delta-Pd2Al3 (P-3m1); mBEEF; density of electronic states g(E) within roughly 0.4 eV on either side of the Fermi level 0.230 states/eV per atom
RuTa5 (#12), (110) surface, 9.2 Å film; SCAN+rVV10; calculated band gap 0.00 eV
SnSc5Te5 (#12), (100) surface, 12.2 Å film; vdW-DF-C09; WF 3.71 eV
Ge6Si5C3 (Cm), neutral C-on-Ge antisite (site 3 of 6), 28-atom cell; HSE06; density of electronic states g(E) within roughly 0.4 eV on either side of the Fermi level 0.024 states/eV per atom
Ga2Al2NPAs2 (#5); r²SCAN0; calculated band gap 2.13 eV
RbCaCO3F (P-6m2); r2SCAN (remark: doubtful); orientationally averaged effective hole mass (harmonic average) 1.611 m₀
ordered In0.75Ga0.25Te0.5Se0.5 (#6); MACE-MPA-0+D3(BJ) (machine-learned potential); volume per atom 31.1 Å³/atom
clinopyroxene manganese metagermanate, (001) surface, 10.3 Å film; LDA (remark: not the ground state); largest local magnetic moment (spin contribution) 4.586 μB
Al6Sc2Y (#191), (10-10) surface, 13.4 Å film; SG4; density of electronic states g(E) within roughly 0.2 eV on either side of the Fermi level 0.551 states/eV per atom
barium stannate (#123), neutral missing oxygen atom (site 2 of 2), under -3% of biaxial strain in the (001) plane, 30-atom cell, from the pure elements; MACE-MPA-0 (machine-learned potential); defect formation energy 4.33 eV
Ir4Ti4Zr5 (#87), (101) surface, 4.0 Å film; PBEsol; density of electronic states g(E) within roughly 0.2 eV on either side of the Fermi level 1.365 states/eV per atom
SnHgCu2S2Te2 (#5), zinc incorporated on the copper sublattice, 1 in 8; r2SCAN; density of electronic states g(E) within roughly 0.4 eV on either side of the Fermi level 0.216 states/eV per atom
ordered ZnS0.5Te0.5 (#8), neutral missing sulfur atom (site 1 of 3), 36-atom cell, from the pure elements; HSE06; defect formation energy 3.77 eV
Ga2Zr2Hf (#127), (101) surface, 11.5 Å film; SevenNet-l3i5 (machine-learned potential); specific surface energy 1.56 J/m^2
CoPd2K2S4 (#69); r2SCAN; calculated band gap 0.38 eV
palmierite-type strontium orthovanadate, rhodium incorporated on the strontium sublattice (10-fold site), 1 in 6; HSE06; energy of substitution 7.94 eV
In5AgMg4 (#123), (110) surface, 9.1 Å film; r2SCAN; WF 4.05 eV
calcium iridate (#182), vanadium incorporated on the iridium sublattice, 1 in 6; PBEsol+DMFT; maximum PM-phase persistent d-shell moment 0.083 μB; largest equal-time local magnetic moment of any d shell 1.525 μB
AlCu4 (#11), (100) surface, 8.4 Å film; EAM (force field); specific surface energy 1.48 J/m^2
AlLaTe2 (#6), bismuth incorporated on the tellurium sublattice (next to 1 Al), 1 in 12; PBEsol; energy of substitution 1.71 eV
NbCs2SeCl5 (#107), (100) surface, 14.6 Å film; HSE06; specific surface energy 0.07 J/m^2
V3Te2 (#139), two-dimensional crystal, 1 layer; HSE06+D3(BJ); WF 4.07 eV
La2IrAg (R-3m), (11-20) surface, 8.4 Å film; HSE06; density of electronic states g(E) within roughly 0.2 eV on either side of the Fermi level 0.399 states/eV per atom
Ni2Mo (#139), (001) surface, 5.4 Å film; r2SCAN; average nearest-neighbor distance 2.558 Å; distance between the top and bottom atomic planes of the slab 3.564 Å; min. internuclear distance 2.558 Å
Pd6Ge2As (#189), (10-10) surface, 11.9 Å film; HSE03; density of electronic states g(E) within roughly 0.2 eV on either side of the Fermi level 0.230 states/eV per atom
Pt6VZr (#123), neutral missing platinum atom (next to 8 Pt, 2 V and 2 Zr), 32-atom cell, from the pure elements; PBEsol; defect formation energy 2.16 eV
AlGa5Sb6 (#25), neutral hydrogen interstitial defect, 24-atom cell, from the pure elements; r2SCAN; defect formation energy 1.58 eV
ordered Mg0.4Cd0.2Zn0.4O (#5); r²SCAN+D3(BJ)-ATM; calculated largest eigenvalue gap in the neighborhood of the Fermi level 1.784 eV; calculated E_LUMO − E_HOMO 1.784 eV
Ni6Sc2Si (#164); PET-OMat-S (machine-learned potential); min. optical phonon freq. at Γ (imag. as negative) 120.8 cm⁻¹
K3F2Br (#71); SevenNet-0 (machine-learned potential); volume per atom 26.5 Å³/atom
Ca5Ba4Se3Te6 (#5); PBEsol (remark: doubtful); m_e* 0.37 m₀
PdTa4 (#69), (001) surface, 11.1 Å film; PBEsol; specific surface energy 2.56 J/m^2